DFT results

| Formula | Space group | Case | Theory | Remark | Result |
|---|---|---|---|---|---|
| LaAg2Sn2 | I4/mmm, No. 139 | (100) facet, 4.5 Å slab | r²SCAN+SOC | - | γ_surf 0.96 J/m^2 |
| CaV2Ga4 | I4/mmm, No. 139 | (101) facet, 12.1 Å slab | r²SCAN | - | γ_surf 1.51 J/m^2 |
| BaYZn2Ge2 | P-3m1, No. 164 | (11-20) facet, 8.5 Å slab | r²SCAN+SOC | - | E_vac − E_F 3.29 eV |
| V8Ir | I4/mmm | (110) surface, 18.8 Å film | r²SCAN | - | γ_surf 3.04 J/m^2 |
| KTe3O6F | R-3 | neutral O interstitial, 44-atom cell, from the pure elements | HSE | - | formation energy E_f 0.47 eV |
| Zr7C2N5 | C2/m, No. 12 | neutral N monovacancy (site 1 of 3), 42 atoms/cell | r²SCAN+SOC | - | DOS within ~0.4 eV of E_F 0.260 states/eV per atom |
| CaIrO3 | Cmcm | (110) surface, 6.0 Å film | HSE | doubtful | net magnetization 0.20 μ_B/atom |
| ZrNi2Si2 | I4/mmm, No. 139 | substitutional Sn on the Ni site, 1 out of 10 | HSE | - | substitution energy E_sub 2.88 eV |